DFT results

ordered HgSe₀.₅S₀.₅ (P2₁/m)
functional: DFT-LDA
remark: doubtful: it includes the strain energy of another functional's geometry
energy of mixing from HgS and HgSe in the Pnma structure: 5.212 meV/atom